First-principles data

1. monoclinic gallia, vacancy–Zr defect pair ($\mathrm{V_{Ga}}$–$\mathrm{Zr_{Ga}}$), in the lowest-energy configuration along its migration path: DFT (PBEsol) (remark: depends on the cell's size; a rival form or path lies close; not checked against measurements) lowest principal value of the elastic dipole tensor for q = -2, E$_F$ = E$_{VBM}$ (positive = expansive) 2.4 eV, elastic dipole tensor, middle principal component, q = -2, E$_F$ at VBM, positive if the defect expands the lattice 8.2 eV, maximum principal elastic dipole, charge -2, E$_F$ − E$_{VBM}$ = 0 (positive for expansion) 17.0 eV
2. 3C-SiC (F-43m), O on C's site next to P on Si's site, in its lowest form at each charge: hybrid DFT (HSE06) (remark: not checked against measurements) lowest principal value of the elastic dipole tensor for q = +1, E$_F$ = E$_{VBM}$ (positive = expansive) -8.7 eV, elastic dipole tensor, middle principal component, q = +1, E$_F$ at VBM, positive if the defect expands the lattice -8.7 eV, maximum principal elastic dipole, charge +1, E$_F$ − E$_{VBM}$ = 0 (positive for expansion) 19.2 eV
3. cubic Y2O3 (Ia-3), interstitial C, in the lowest form on its migration path: hybrid DFT (HSE06) (remark: a rival form or path lies close; not checked against measurements) lowest principal value of the elastic dipole tensor for q = +4, E$_F$ = E$_{VBM}$ (positive = expansive) 12.8 eV, elastic dipole tensor, middle principal component, q = +4, E$_F$ at VBM, positive if the defect expands the lattice 17.8 eV, maximum principal elastic dipole, charge +4, E$_F$ − E$_{VBM}$ = 0 (positive for expansion) 19.9 eV
4. monoclinic hafnium dioxide (P2$_1$/c), Ag interstitial defect, lowest-energy configuration for each charge state: hybrid DFT (HSE06) (remark: not checked against measurements) lowest principal value of the elastic dipole tensor for q = +1, E$_F$ = E$_{VBM}$ (positive = expansive) 8.6 eV, elastic dipole tensor, middle principal component, q = +1, E$_F$ at VBM, positive if the defect expands the lattice 15.8 eV, maximum principal elastic dipole, charge +1, E$_F$ − E$_{VBM}$ = 0 (positive for expansion) 19.2 eV
5. zinc-blende boron nitride, Ru interstitial defect, in the lowest-energy configuration along its migration path: DFT (PBEsol) (remark: not checked against measurements) lowest principal value of the elastic dipole tensor for q = +2, E$_F$ = E$_{VBM}$ (positive = expansive) 34.2 eV, elastic dipole tensor, middle principal component, q = +2, E$_F$ at VBM, positive if the defect expands the lattice 51.9 eV, maximum principal elastic dipole, charge +2, E$_F$ − E$_{VBM}$ = 0 (positive for expansion) 74.4 eV
6. elemental silicon-I, F–C defect pair ($\mathrm{F_{i}}$–$\mathrm{C_{i}}$), lowest-energy configuration for each charge state: hybrid DFT (HSE06) lowest eigenvalue of the elastic dipole tensor in charge state 0 (positive for lattice expansion) 0.7 eV, second-largest principal component of the elastic dipole tensor for charge state 0 (positive if the defect expands the lattice) 9.3 eV, maximum eigenvalue of the elastic dipole tensor P$_{ij}$ for q = 0 (positive = expansive) 18.6 eV
7. argutite (germanium oxide), H–N defect pair ($\mathrm{H_{i}}$–$\mathrm{N_{O}}$), lowest-energy configuration for each charge state: hybrid DFT (HSE06) (remark: the supercell may bias an open shell's anisotropy; not checked against measurements) lowest principal value of the elastic dipole tensor for q = +1, E$_F$ = E$_{VBM}$ (positive = expansive) 1.0 eV, elastic dipole tensor, middle principal component, q = +1, E$_F$ at VBM, positive if the defect expands the lattice 8.8 eV, maximum principal elastic dipole, charge +1, E$_F$ − E$_{VBM}$ = 0 (positive for expansion) 14.3 eV
8. indium gallium zinc oxide (InGaZnO$_4$) (P2/m), Au incorporated on the Ga sublattice, cation-ordered structure, lowest-energy configuration for each charge state: hybrid DFT (HSE06) (remark: the supercell may bias an open shell's anisotropy; not checked against measurements) lowest principal value of the elastic dipole tensor for q = -1, E$_F$ = E$_{VBM}$ (positive = expansive) 7.3 eV, elastic dipole tensor, middle principal component, q = -1, E$_F$ at VBM, positive if the defect expands the lattice 12.4 eV, maximum principal elastic dipole, charge -1, E$_F$ − E$_{VBM}$ = 0 (positive for expansion) 17.8 eV
9. wurtzite zinc monoxide (P6$_3$mc), N–N defect pair ($\mathrm{N_{O}}$–$\mathrm{N_{O}}$), lowest-energy configuration for each charge state: DD-r2SCAN (remark: not checked against measurements) lowest principal value of the elastic dipole tensor for q = +2, E$_F$ = E$_{VBM}$ (positive = expansive) 10.5 eV, elastic dipole tensor, middle principal component, q = +2, E$_F$ at VBM, positive if the defect expands the lattice 13.3 eV, maximum principal elastic dipole, charge +2, E$_F$ − E$_{VBM}$ = 0 (positive for expansion) 14.3 eV
10. beta-trisilicon tetranitride (P6$_3$/m), B incorporated on the Si sublattice, lowest-energy configuration for each charge state: hybrid DFT (HSE06) (remark: not checked against measurements) lowest principal value of the elastic dipole tensor for q = -1, E$_F$ = E$_{VBM}$ (positive = expansive) -12.0 eV, elastic dipole tensor, middle principal component, q = -1, E$_F$ at VBM, positive if the defect expands the lattice -11.1 eV, maximum principal elastic dipole, charge -1, E$_F$ − E$_{VBM}$ = 0 (positive for expansion) -11.0 eV
11. bixbyite indium sesquioxide (Ia$\bar{3}$), vacancy–N defect pair ($\mathrm{V_{In}}$–$\mathrm{N_{O}}$), lowest-energy configuration for each charge state: DFT (r2SCAN) (remark: not checked against measurements) lowest principal value of the elastic dipole tensor for q = +2, E$_F$ = E$_{VBM}$ (positive = expansive) 2.0 eV, elastic dipole tensor, middle principal component, q = +2, E$_F$ at VBM, positive if the defect expands the lattice 4.9 eV, maximum principal elastic dipole, charge +2, E$_F$ − E$_{VBM}$ = 0 (positive for expansion) 5.4 eV
12. anatase (titanium(IV) oxide), vacancy–Al defect pair ($\mathrm{V_{O}}$–$\mathrm{Al_{Ti}}$), lowest-energy configuration for each charge state: DFT (r2SCAN) (remark: not checked against measurements) lowest principal value of the elastic dipole tensor for q = +1, E$_F$ = E$_{VBM}$ (positive = expansive) -2.7 eV, elastic dipole tensor, middle principal component, q = +1, E$_F$ at VBM, positive if the defect expands the lattice 4.8 eV, maximum principal elastic dipole, charge +1, E$_F$ − E$_{VBM}$ = 0 (positive for expansion) 8.5 eV
13. wurtzite aluminium nitride (P6$_3$mc), C incorporated on the Al sublattice, lowest-energy configuration for each charge state: DFT (r2SCAN) (remark: not checked against measurements) lowest eigenvalue of the elastic dipole tensor in charge state 0 (positive for lattice expansion) -13.6 eV, second-largest principal component of the elastic dipole tensor for charge state 0 (positive if the defect expands the lattice) -12.9 eV, maximum eigenvalue of the elastic dipole tensor P$_{ij}$ for q = 0 (positive = expansive) 2.9 eV
14. corundum (aluminium oxide), H–H defect pair ($\mathrm{H_{i}}$–$\mathrm{H_{i}}$), lowest-energy configuration for each charge state: hybrid DFT (HSE06) (remark: not checked against measurements) lowest principal value of the elastic dipole tensor for q = +2, E$_F$ = E$_{VBM}$ (positive = expansive) 3.9 eV, elastic dipole tensor, middle principal component, q = +2, E$_F$ at VBM, positive if the defect expands the lattice 6.2 eV, maximum principal elastic dipole, charge +2, E$_F$ − E$_{VBM}$ = 0 (positive for expansion) 28.2 eV
15. sinoite (disilicon dinitride oxide), Na interstitial defect, in the lowest-energy configuration along its migration path: DFT (PBEsol) (remark: not checked against measurements) lowest principal value of the elastic dipole tensor for q = +1, E$_F$ = E$_{VBM}$ (positive = expansive) -1.7 eV, elastic dipole tensor, middle principal component, q = +1, E$_F$ at VBM, positive if the defect expands the lattice -1.6 eV, maximum principal elastic dipole, charge +1, E$_F$ − E$_{VBM}$ = 0 (positive for expansion) 1.2 eV
16. theta-copper dialuminide (I4/mcm), Sc incorporated on the Al sublattice: RPBE (remark: not checked against measurements) lowest principal value of the force dipole tensor (positive when it dilates the crystal) 0.4 eV, intermediate principal elastic dipole component (sign convention: positive = expansive) 4.0 eV, largest principal value of the elastic dipole tensor (positive for lattice expansion) 7.3 eV
17. wurtzite gallium mononitride (P6$_3$mc), As interstitial defect, in the lowest-energy configuration along its migration path: DFT (r2SCAN) (remark: a rival form or path lies close; not checked against measurements) lowest principal value of the elastic dipole tensor for q = +3, E$_F$ = E$_{VBM}$ (positive = expansive) 24.2 eV, elastic dipole tensor, middle principal component, q = +3, E$_F$ at VBM, positive if the defect expands the lattice 29.0 eV, maximum principal elastic dipole, charge +3, E$_F$ − E$_{VBM}$ = 0 (positive for expansion) 31.9 eV
18. θ-TaN (P-6m2), Mg on Ta's site: DFT (r2SCAN) (remark: not checked against measurements) lowest principal value of the force dipole tensor (positive when it dilates the crystal) -7.5 eV, intermediate principal elastic dipole component (sign convention: positive = expansive) 2.0 eV, largest principal value of the elastic dipole tensor (positive for lattice expansion) 2.0 eV
19. MgO (Fm-3m), Au on Mg's site, in its lowest form at each charge: hybrid DFT (HSE06) (remark: the supercell may bias an open shell's anisotropy; not checked against measurements) lowest eigenvalue of the elastic dipole tensor in charge state 0 (positive for lattice expansion) 7.2 eV, second-largest principal component of the elastic dipole tensor for charge state 0 (positive if the defect expands the lattice) 7.2 eV, maximum eigenvalue of the elastic dipole tensor P$_{ij}$ for q = 0 (positive = expansive) 17.2 eV
20. alpha-quartz silicon(IV) oxide, Fe interstitial defect, in the lowest-energy configuration along its migration path: hybrid DFT (HSE06) (remark: the supercell may bias an open shell's anisotropy; not checked against measurements) lowest principal value of the elastic dipole tensor for q = +2, E$_F$ = E$_{VBM}$ (positive = expansive) -2.3 eV, elastic dipole tensor, middle principal component, q = +2, E$_F$ at VBM, positive if the defect expands the lattice -0.9 eV, maximum principal elastic dipole, charge +2, E$_F$ − E$_{VBM}$ = 0 (positive for expansion) 4.1 eV
21. cubic diamond (carbon), N–As defect pair ($\mathrm{N_{C}}$–$\mathrm{As_{C}}$), lowest-energy configuration for each charge state: DD-r2SCAN lowest principal value of the elastic dipole tensor for q = +1, E$_F$ = E$_{VBM}$ (positive = expansive) 25.3 eV, elastic dipole tensor, middle principal component, q = +1, E$_F$ at VBM, positive if the defect expands the lattice 30.4 eV, maximum principal elastic dipole, charge +1, E$_F$ − E$_{VBM}$ = 0 (positive for expansion) 53.4 eV
22. A-type lanthanum(III) oxide, W interstitial defect, in the lowest-energy configuration along its migration path: hybrid DFT (HSE06) (remark: not checked against measurements) lowest principal value of the elastic dipole tensor for q = +2, E$_F$ = E$_{VBM}$ (positive = expansive) 6.0 eV, elastic dipole tensor, middle principal component, q = +2, E$_F$ at VBM, positive if the defect expands the lattice 6.0 eV, maximum principal elastic dipole, charge +2, E$_F$ − E$_{VBM}$ = 0 (positive for expansion) 6.2 eV
23. monoclinic ZrO2 (P21/c), interstitial Ga, in the lowest form on its migration path: hybrid DFT (HSE06) (remark: a rival form or path lies close; not checked against measurements) lowest principal value of the elastic dipole tensor for q = +3, E$_F$ = E$_{VBM}$ (positive = expansive) 0.8 eV, elastic dipole tensor, middle principal component, q = +3, E$_F$ at VBM, positive if the defect expands the lattice 14.6 eV, maximum principal elastic dipole, charge +3, E$_F$ − E$_{VBM}$ = 0 (positive for expansion) 21.6 eV
24. cubic scandium(III) oxide, Al incorporated on the Sc sublattice, lowest-energy configuration for each charge state: DD-r2SCAN (remark: the supercell may bias an open shell's anisotropy; not checked against measurements) lowest principal value of the elastic dipole tensor for q = -1, E$_F$ = E$_{VBM}$ (positive = expansive) -8.2 eV, elastic dipole tensor, middle principal component, q = -1, E$_F$ at VBM, positive if the defect expands the lattice -6.7 eV, maximum principal elastic dipole, charge -1, E$_F$ − E$_{VBM}$ = 0 (positive for expansion) -5.0 eV
25. zinc-blende gallium monoarsenide, vacancy–As defect pair ($\mathrm{V_{Ga}}$–$\mathrm{As_{Ga}}$), lowest-energy configuration for each charge state: DFT (r2SCAN) lowest eigenvalue of the elastic dipole tensor in charge state 0 (positive for lattice expansion) -9.9 eV, second-largest principal component of the elastic dipole tensor for charge state 0 (positive if the defect expands the lattice) -4.4 eV, maximum eigenvalue of the elastic dipole tensor P$_{ij}$ for q = 0 (positive = expansive) -2.9 eV
26. zinc-blende GaP (F-43m), vacancy of Ga, in its lowest form at each charge: DD-r2SCAN (remark: not checked against measurements) lowest principal value of the elastic dipole tensor for q = -2, E$_F$ = E$_{VBM}$ (positive = expansive) -9.8 eV, elastic dipole tensor, middle principal component, q = -2, E$_F$ at VBM, positive if the defect expands the lattice -3.5 eV, maximum principal elastic dipole, charge -2, E$_F$ − E$_{VBM}$ = 0 (positive for expansion) -3.5 eV
27. zinc-blende Si$_{0.5}$Ge$_{0.5}$, Cu incorporated on the Si sublattice, ordered alloy, ground-state structure in each charge state: DFT (r2SCAN) (remark: the spin is unsure; not checked against measurements) lowest eigenvalue of the elastic dipole tensor in charge state 0 (positive for lattice expansion) -3.4 eV, second-largest principal component of the elastic dipole tensor for charge state 0 (positive if the defect expands the lattice) -0.4 eV, maximum eigenvalue of the elastic dipole tensor P$_{ij}$ for q = 0 (positive = expansive) 1.6 eV
28. rock-salt titanium(III) nitride (Fm$\bar{3}$m), vacancy–Zr defect pair ($\mathrm{V_{Ti}}$–$\mathrm{Zr_{Ti}}$), in the lowest-energy configuration along its migration path: DFT (PBEsol) (remark: not checked against measurements) lowest principal value of the force dipole tensor (positive when it dilates the crystal) 4.0 eV, intermediate principal elastic dipole component (sign convention: positive = expansive) 4.7 eV, largest principal value of the elastic dipole tensor (positive for lattice expansion) 6.0 eV
29. ordered Hf$_{0.5}$Zr$_{0.5}$O$_2$ (Pc), N–Al defect pair ($\mathrm{N_{O}}$–$\mathrm{Al_{Zr}}$), ordered alloy, ground-state structure in each charge state: hybrid DFT (HSE06) (remark: the supercell may bias an open shell's anisotropy; not checked against measurements) lowest principal value of the elastic dipole tensor for q = +3, E$_F$ = E$_{VBM}$ (positive = expansive) -1.5 eV, elastic dipole tensor, middle principal component, q = +3, E$_F$ at VBM, positive if the defect expands the lattice 2.0 eV, maximum principal elastic dipole, charge +3, E$_F$ − E$_{VBM}$ = 0 (positive for expansion) 7.6 eV
30. α-germanium, C interstitial defect, lowest-energy configuration for each charge state: DD-r2SCAN lowest principal value of the elastic dipole tensor for q = +1, E$_F$ = E$_{VBM}$ (positive = expansive) -2.1 eV, elastic dipole tensor, middle principal component, q = +1, E$_F$ at VBM, positive if the defect expands the lattice 7.7 eV, maximum principal elastic dipole, charge +1, E$_F$ − E$_{VBM}$ = 0 (positive for expansion) 14.9 eV